crystal  space group  system  functional  remark  result  measured
zirconium platinum nitride Zr3PtN  Cmcm  (110) surface, 6.4 Å thick  HSE06  -  work function Φ 3.3 eV  -
strontium tin germanide SrSn2Ge2  P-3m1  (10-11) surface, 10.6 Å thick  HSE12s+SOC  doubtful: it includes the strain energy of another functional's geometry  γ_surf 0.4 J/m^2  -
Mg2CuInS4  I-42m  (100) surface, 11.2 Å film  r2SCAN+D4  doubtful: it includes the strain energy of another functional's geometry  γ_surf 1.3 J/m^2  -
monoclinic ZrO2  P21/c  (001) surface, 5.2 Å film  HSE06@PBE  -  electron affinity (EA) 2.5 eV  ZrO2 (phase not stated): electron affinity 2.4 eV
CaScCuSe3  P21/m  (001) surface, 16.9 Å film  r2SCAN+D3(BJ)  -  IP 5.0 eV  -
ordered Zr0.5Ti0.5Fe  P4/mmm  (110) surface, 8.5 Å thick  PBEsol  -  computed E_gap 0.0 eV  -
scandium zinc chromium oxide ScZnCrO4  Imma  neutral zinc-on-chromium antisite (Zn_Cr), calculated in a cell of 28 atoms  r²SCAN  doubtful: the moment doesn't fit the electron count, so bands are partly filled on this k-mesh  total spin moment ms of the cell 2.438 Bohr magnetons; largest atomic spin magnetic moment 2.531 Bohr magnetons  -
magnesium vanadium oxide MgVO3  Cmcm  niobium replacing vanadium (Nb_V), sublattice concentration 1/8  AM05  -  total spin moment ms of the cell 8 Bohr magnetons; largest atomic spin magnetic moment 1.069 Bohr magnetons  -
intermetallic CaTi2Ir3  P4/mmm  neutral native calcium interstitial (Ca_i), 54-atom simulation cell, with respect to the elemental phases  HSE06  doubtful: it includes the strain energy of another functional's geometry  defect formation energy 5.8 eV  -
aluminum rhodium oxide Al11RhO18  P1  dopant pair: middle  PET-OMat-S (machine-learned potential)  doubtful: the cells may differ in a second way, such as a distortion that only some of them made, so their differences needn't come from the stated change  pair interaction energy E_int (negative values indicate attraction) 1.542 eV  -
Cr3CN  Cmcm  oxygen replacing nitrogen (O_N), sublattice concentration 1/6  SOGGA  -  N(E) within ~0.4 eV of EF 0.780 states/eV per atom  -
potassium rubidium cobalt fluoride KRbCoF6  F-43m  -  rSCAN  -  largest atomic spin magnetic moment 3.448 Bohr magnetons  -
uranium ruthenium carbide U2RuC2  I4/mmm  (001) surface, 12.3 Å thick  LDA  doubtful  magnetization M 0.2 μB/atom  -
intermetallic Ru2Ni2Cu3  R3m  (11-20) surface, 6.4 Å thick  HISS  -  N(E) within ~0.2 eV of EF 0.271 states/eV per atom; spin polarization near EF -18.94 %; largest atomic spin magnetic moment 1.824 Bohr magnetons  -
tantalum niobium molybdenum phosphide TaNbMoP3  Cm  neutral tantalum-on-molybdenum antisite (Ta_Mo), calculated in a cell of 36 atoms  HSE06  -  N(E) within ~0.4 eV of EF 0.288 states/eV per atom  -
intermetallic Ru5Ni3Ir3Co  Imm2  -  PET-OMat-S (machine-learned potential)  -  E_f 0.1 eV per atom  -